Simulation summary

- O vacancy with added 2 H near the interface of HfO2/SiO2 on Si(001) (model 2), interface 1 (SiO2 on the upper Si(001) face), 0.0 Å into the Si: HISS (remark: one site in one model; shallow levels aren't counted) stable charge across the gap of Si 0.00 e
- N_Si–H complex near the Si(001)/Si3N4 interface, depth in Si = 2.1 Å, relative to interface 1: HSE (remark: one site in one model; shallow levels aren't counted; includes a wider rearrangement of the stack) stable charge across the gap of Si 0.00 e
- Al_Si–H complex near the Si(001)/SiO2 interface, depth in Si = 3.6 Å, relative to interface 1: r²SCAN (remark: one site in one model; shallow levels aren't counted) stable charge across the gap of Si 0.00 e
- silicon vacancy close to the Si(001)/Si4O5N2 interface, 0.6 Å into Si from interface 2, site bonded to 2 O and 2 Si: TASK (remark: one site in one model; shallow levels aren't counted; includes a wider rearrangement of the stack) stable charge across the gap of Si 0.00 e
- N dangling bond (backed by two Si) with Se in place of the N near the interface of Si2N2O on Si(001), z = 0.4 Å into amorphous Si2N2O, with z = 0 at interface 1: TASK (remark: one site in one model; shallow levels aren't counted) stable charge across the gap of Si 0.00 e